Calculated properties

r2SCAN+rVV10 predicts that C11H8N3NiS4 [P-1] has a ΔE_hull of 280 meV per atom, a cohesive energy (E_coh) of 4.93 eV per atom and a density ρ of 1.74 g/cm³. r2SCAN with spin–orbit coupling gives CoPt2 [I4/mmm] a magnetic anisotropy constant K of -2.00 MJ/m³, a magneto-crystalline anisotropy energy E_MCA of -0.53 meV per magnetic atom and a spin magnetization of 0.77 T. r2SCAN meta-GGA gives Ca1 Co1 Ge2 [No. 63] a ΔEf of -0.4 eV per atom. r2SCAN meta-GGA predicts that Mn1 Nb6 W1 [No. 139] has a ⟨V_Bader⟩(Nb) of 16.8 Å^3, a ⟨V_Bader⟩(W) of 21.0 Å^3 and a ⟨V_Bader⟩(Mn) of 14.7 Å^3. r2SCAN meta-GGA predicts that Ba3BiZr2O9 [P-3m1] has a g(EF) of 0.026 per eV per atom. r2SCAN meta-GGA predicts that Ga2 Hf1 Ni4 Sc1 [No. 187] has a Ni–Ga nearest-neighbor distance of 2.41 Å, a Hf–Ni nearest-neighbor distance of 2.64 Å and a Sc–Ni nearest-neighbor distance of 2.71 Å. r2SCAN+U predicts that Co3 Cu2 Mn1 O8 [No. 198] has a magnetization M of 0.1 μB per atom. r2SCAN meta-GGA gives half-Heusler DyPtBi a volume of 25 Å^3/atom.